the decomposition of N2H4* to NH2NH* + H* on the (0001) surface of ruthenium precovered with ethylbenzene at 1.3 molecules per square nanometer (1.59 nm² cell, PhEt: ethylbenzene) was studied in rev-vdW-DF2 (remark: this method missed its lab check on clean surfaces' barriers; the clean surface's cell may differ in width), where its ΔEa,app (covered − clean), with gas-phase reference states equals 0.38 eV.